Simulation summary

Task: estimate the TASK result for As on Ga's site with added H near the interface of Al2O3 on As-terminated In0.5Ga0.5As(001) (5.5 Å into the In0.5Ga0.5As from interface 1, the upper As-terminated (001) face of In0.5Ga0.5As against Al2O3) (remark: one site in one model; a metastable level in HSE06; the same calculation in HSE06 missed its lab check).
Answer: E(0/-1) − EV, with EV of In0.5Ga0.5As 0.59 eV